Computed values

We ran r²SCAN+rVV10 on the etch step (*Si)(*SiH)SiF2 + F2(g) → (*SiH)SiF3 + *SiF (F2 breaking the Si-Si back bond; once the site has reacted with 1 HF) on slab of Si(110) whose top-layer atoms are each capped with one H (simulation box with 1.25 nm² in-plane area) and found that its shorter of the two new Si-F bond lengths in the product is 1.58 Å and its length of the new Si-F bond in the product, longer of two is 1.63 Å.